According to DFT-r2SCAN, BNi (Cmcm) has a unit cell dimension a of 2.917 Å, a cell parameter along the b axis of 7.311 Å and a lattice parameter c of 2.963 Å. Experimentally, it has a = 2.93 Å (oC8, on the paper's own axes).

According to DFT-PBEsol, the Ba₂F₆Pb (001) surface (Immm) (19.2 Å film) has an electron affinity of 0.60 eV.

At the DFT-r2SCAN level, the Mo₃Nb₂Ta (110) surface (P4/mmm) (9.0 Å film) shows a nearest-neighbor distance averaged over all atoms of 2.721 Å, a slab thickness d between the centres of the outermost atoms of 6.725 Å and a shortest interatomic contact of 2.700 Å.

According to DFT-r2SCAN, the (001) surface of Co8In (I4/mmm) (5.3 Å film) has an electronic density of states near the Fermi level (within about 0.2 eV) of 0.637 states/eV per atom, a spin polarization near the Fermi level of -51.09 % and a largest single-site spin moment (m_max) of 2.010 Bohr magnetons.

According to DFT-PBEsol, Au₇InSb₂Sn₂ (Fmmm) has an electronic density of states near the Fermi level (within about 0.4 eV) of 0.437 states/eV per atom.

According to r²SCAN+SOC, Nb_Mo (site 3 of 3) in Mo₃S₂Te₆W (Pm) (1 in 6) (remark: doubtful: it includes the strain energy of another functional's geometry) has a ΔE_sub of -0.99 eV.

According to DFT-HSE06, Ge_As (next to 4 Ga) in As₈Ga₅In₃ (Fmm2) (1 in 16) (remark: doubtful: it includes the strain energy of another functional's geometry) has a ΔE_sub of 1.60 eV.

At the EAM (force field) level, CoNi₂Ti₆W₃ (Cmmm) shows a Hill shear modulus of 64.33 GPa, a Young's modulus (Voigt–Reuss–Hill average) of 170.7 GPa, a maximum phonon frequency at Γ (simulation cell) of 284.1 cm-1, an energy of mixing ΔE_mix (reference states: Ti₂WCo and Ti₂WNi, both in space group P4/mmm) of 0.013 meV per atom, a Poisson's ratio (Hill) of 0.327 and a polycrystalline longitudinal sound velocity of 5.269 km/s.

According to DFT-PBEsol, Au substituting for Pd in a sheet of PdGeS3 (1 in 4) has a calculated energy gap between occupied and unoccupied states of 0.000 eV.

At the PET-OMat-S (machine-learned potential) level, PdTa₈ (I4/mmm) shows a bulk modulus B of 192 GPa.

According to DFT-r2SCAN, MoCu3RuNi3 (Pmm2) has a bulk modulus B of 216 GPa.

According to DFT-PBEsol, CsRb3Ag2PAs (Pm) has an electron band mass of 0.36 m_0.

At the r²SCAN+D3(BJ) level, Vac_Sb× (site 2 of 3) in SSb₃Te₂ (P-3m1) (48-atom cell, from the pure elements) (remark: doubtful) shows an E_form of 1.36 eV.

According to DFT-PBEsol, In₄N₅Sc (I4/m) (remark: doubtful) has a mean clamped-ion dielectric constant of 9.907 and a static refractive index n(0) averaged over directions of 3.147.

According to DFT-PBEsol, the Al₂As₄Ga₃P (010) surface (Cm) (6.0 Å film) has a calculated band-gap energy of 0.22 eV.

According to r²SCAN+rVV10, Ni substituting for Rh in a sheet of RhSbS3 (1 in 8) (remark: doubtful: the moment doesn't fit the electron count, so bands are partly filled on this k-mesh) has a total magnetization of the cell of 1.509 Bohr magnetons and a largest single-site spin moment (m_max) of 1.337 Bohr magnetons.

According to DFT-PBEsol, the CHfTi₂ (100) surface (Cmmm) (11.4 Å film) has a WF of 4.09 eV.

At the DFT-PBEsol level, a neutral O vacancy (site 2 of 4) in W2ReO9 (Cmmm) (24-atom cell, from the pure elements) shows an E_form of 4.35 eV.

At the MACE-MPA-0 (machine-learned potential) level, Ni_Pd× in Ni₄PdSc (F-43m) (24-atom cell, from the pure elements) shows an E_form of 0.77 eV.

According to DFT-r2SCAN, Ag₄AuCuTe₈V₂ (I-4m2) has an onset energy of strong light absorption (abs. coeff. 10/μm) of 1.327 eV, a R(589 nm) of 32.87 %, a n(589 nm) of 2.658, a k at 589 nm of 1.567, a n(193 nm) of 1.957 and a k at 193 nm of 1.644.

At the rVV10 level, Ni substituting for Ti in 1T-TiS2 (P-3m1) (1 in 9) shows an electronic density of states near the Fermi level (within about 0.4 eV) of 0.314 states/eV per atom.

According to DFT-r2SCAN, AlBNb₄ (P4/mcc) has an electronic density of states near the Fermi level (within about 0.4 eV) of 0.536 states/eV per atom.

According to DFT-PBEsol, IrO₂ (P4₂/mnm) has an electronic density of states near the Fermi level (within about 0.2 eV) of 0.483 states/eV per atom.

At the DFT (LDA) level, a neutral Ga-on-Al antisite (site 2 of 5) in GaAl5P3As3 (Pm) (24-atom cell) shows a calculated largest energy gap near the Fermi level of 1.278 eV and a calculated energy gap between occupied and unoccupied states of 1.278 eV.